Computed values

[r²SCAN] Rb2AgRhH6 (P-3m1), -4.5% biaxial strain in the (0001) plane, other dimensions held: low-frequency dielectric constant = 7.5
[GGA-PBEsol] Rb2HgGeSe4 (I-42m), -1.5% (100) biaxial strain, out-of-plane dimension fixed: low-frequency dielectric constant = 10.2
[GGA-PBEsol] CsAlSe2 (C2/c): low-frequency dielectric constant = 8.2
[GGA-PBEsol] ZnAl2Se4 (P-42m): low-frequency dielectric constant = 9.5
[r2SCAN+D4] Ga2Al2PAs3 (Fmm2): low-frequency dielectric constant = 11.3
[r²SCAN] BeMgSe2 (P-4m2): low-frequency dielectric constant = 7.8
[GGA-PBEsol] Be4SiC3N8 (C2): low-frequency dielectric constant = 7.9
[r²SCAN] PbTiF6 (Fm-3m), +1.5% strain applied along the [001] axis: low-frequency dielectric constant = 13.9
[r2SCAN+D3(BJ)] BaZrF6 (Cmme): low-frequency dielectric constant = 10.2
[GGA-PBEsol] Fr2Na3I2Br3 (C2/m): low-frequency dielectric constant = 6.9
[r²SCAN] gamma-Si3N4 (Fd-3m): low-frequency dielectric constant = 12.0 [measured: Si3N4 (amorphous): static permittivity = 7.5 (298 K)]
[GGA-PBEsol] CsK2P (Fm-3m) (remark: doubtful): low-frequency dielectric constant = 24.8
[r²SCAN] Ba2LaNbO6 (R-3), +1.6% (0001) biaxial strain: low-frequency dielectric constant = 56.5 [measured: unstrained Ba2LaNbO6 (phase not stated): static permittivity = 37.4 (ceramic, at 7.2 GHz)]
[GGA-PBEsol] vacancy-ordered double perovskite Cs2TiCl6: low-frequency dielectric constant = 6.9
[r²SCAN] PbSnO3 (R-3): low-frequency dielectric constant = 9.3 [measured: PbSnO3 (phase not stated): static permittivity = 12 (ceramic, 293 K, at 1 MHz, high dielectric loss)]
[r²SCAN] GeS2 (I-42d): low-frequency dielectric constant = 8.0
[r2SCAN+D3(BJ)-ATM] Al2Se5 (I4/m), -0.5% (001) biaxial strain: low-frequency dielectric constant = 21.2
[r²SCAN] CsRbPtH2 (R3m): low-frequency dielectric constant = 5.9
[GGA-PBEsol] HgZn3S4 (P-43m) (remark: doubtful): low-frequency dielectric constant = 11.2
[GGA-PBEsol] Ag3NbS2TeSe (Cm), -2% (001) biaxial strain: low-frequency dielectric constant = 6.9
[r²SCAN] SrPbCdO2ICl (Cm), on the lattice of CaPbCdO2ICl: low-frequency dielectric constant = 13.2
[r2SCAN+D3(BJ)-ATM] Bi2Si2O7 (C2/m), at a pressure of 3 GPa: low-frequency dielectric constant = 16.1
[r²SCAN] Sr4YSc7O16 (Pm), at a pressure of 8 GPa: low-frequency dielectric constant = 16.3
[r²SCAN] SnHfO3 (R3m): low-frequency dielectric constant = 21.7
[GGA-PBEsol] LiAsF6 (C2/m): low-frequency dielectric constant = 5.9
[GGA-PBEsol] 10H-ZnS, -0.75% (11-20) biaxial strain: low-frequency dielectric constant = 8.9 [measured: unstrained ZnS (phase not stated): static permittivity = 8.32 (298 K, component 11, clamped, at 10 kHz)]
[GGA-PBEsol] KLaTi2O6 (C2/m), -1% uniaxial strain along [010]: low-frequency dielectric constant = 17.1
[GGA-PBEsol] CaO, +1.8% shear, axes [110] and [001]: low-frequency dielectric constant = 15.7 [measured: unstrained CaO (NaCl type, Fm-3m): static permittivity = 11.8]
[r²SCAN] YAl3O6 (R3), +2.25% uniaxial strain along [0001]: low-frequency dielectric constant = 13.5
[GGA-PBEsol] CaTiO3 (R-3): low-frequency dielectric constant = 19.1 [measured: CaTiO3 (perovskite, Pnma): static permittivity = 165 (ceramic, 298 K, 0 to 10 MHz)]
[GGA-PBEsol] K2Cd2STe2 (C2/m): low-frequency dielectric constant = 12.7
[GGA-PBEsol] HfTi2SiC4 (P3m1) (remark: doubtful): low-frequency dielectric constant = 27.2